Computed values

Within DD-r²SCANH, ilmenite-type NbNaO3 (No. 148) is found to have a computed band gap of 6.90 eV. Experimentally, NbNaO3 (orthorhombic perovskite, Pbcm) has a band gap of 3.45 eV.
CuRh2Hf (No. 225) was studied in HSE06, where its computed band gap equals 0.00 eV.
Within HISS, Al2PSb (No. 26) is found to have a computed band gap of 1.74 eV.
Within WC, CuMoTi (No. 129) is found to have a computed band gap of 0.00 eV.
AlGa2In3As6 (No. 25) (fixed In3Ga2AlSb6 cell) was studied in HSE06, where its computed band gap equals 0.00 eV.
SrO2 (Immm) was studied in DD-RSH-CAM, where its computed band gap equals 6.57 eV.
Within PBEsol, Sc2ZnGa (Fm-3m) is found to have a computed band gap of 0.00 eV.
Zr4AlGa (I422) was studied in SCAN, where its computed band gap equals 0.00 eV.
Within r2SCAN, AlSb (No. 216) ((111)-plane biaxial strain: -2%) is found to have a computed band gap of 1.30 eV. Measurements on unstrained AlSb (sphalerite, F-43m) find a band gap of 1.58 eV (300 K, indirect).
Within DD-r²SCANH, 2H-SnS2 ([0001]–[11-20] shear strain: +2.4%) is found to have a computed band gap of 2.50 eV. As measured, unstrained SnS2 (hexagonal, P-3m1) has a band gap of 2.22 eV (300 K).
Hf4Ta4Se3S (I4mm) was studied in HSE06+D3(BJ), where its computed band gap equals 0.00 eV.
NOIF4 (I4cm) (at 3 GPa) was studied in DD-r²SCANH, where its computed band gap equals 3.33 eV.
Pt3TiZr2GeSi2 (No. 44) was studied in HSE06, where its computed band gap equals 1.69 eV.
Zn2Ti3Hf (No. 99) was studied in r2SCAN, where its computed band gap equals 0.00 eV.
Within r²SCAN+rVV10, SnCdCuAgS4 (No. 82) is found to have a computed band gap of 0.39 eV.
Within vdW-DF2, PbMgK2Te4 (No. 121) is found to have a computed band gap of 0.00 eV.
Ti4C3 (No. 12) was studied in HSE06, where its computed band gap equals 0.00 eV.
Within HSE06, BiIn2As (No. 122) is found to have a computed band gap of 0.00 eV.
Within HSE06, NiAs-type CrS (P63/mmc) (on the lattice of NbS) is found to have a computed band gap of 0.00 eV.
Within DD-r²SCANH, Mg2SiO4 (I-42d) (at 3 GPa) is found to have a computed band gap of 9.10 eV. In the lab, Mg2SiO4 (forsterite, Pnma) at ambient pressure shows a band gap of 8.7 eV (300 K, normal-incidence specular reflectance).
Within r²SCAN+D3(BJ), CuCrSi2Te6 (No. 146) is found to have a computed band gap of 0.00 eV.
Pt2Ge2TeS (No. 4) (P = 20 GPa) was studied in PBE0-1/3+SOC, where its computed band gap equals 2.04 eV.
MoTiSSe3 (No. 156) ((0001)-plane biaxial strain: +0.8%) was studied in HISS (remark: doubtful), where its computed band gap equals 0.26 eV.
Within HSE06, Ag5NaPo2F2 (No. 139) is found to have a computed band gap of 0.00 eV.
Within HSE06, Hg4Mg2SeTe5 (Cm) is found to have a computed band gap of 0.74 eV.
Sr3CaS4 (No. 123) was studied in r2SCAN, where its computed band gap equals 2.87 eV.
Within LAK, CdMg2O3 (No. 129) is found to have a computed band gap of 1.64 eV.
Within B1WC, AlPO4 (No. 216) (fixed AlVO4 cell) is found to have a computed band gap of 5.99 eV. Experimentally, unstrained AlPO4 (phase not stated) has an optical gap of 8.1 eV.
ZrS2Br2 (No. 12) ((001)-plane biaxial strain: -1%) was studied in PBE0-1/3, where its computed band gap equals 3.71 eV.
Within HSE06, Cu2ZrGe (No. 225) is found to have a computed band gap of 0.00 eV.
Within GLLB-SC, zinc-blende BeS (No. 216) (+2% biaxial strain parallel to (110), zero out-of-plane strain) is found to have a computed band gap of 5.00 eV. Experiment gives unstrained BeS (F-43m) a band gap of 5.5 eV.
Zn4HfY (No. 123) was studied in HSE06, where its computed band gap equals 0.00 eV.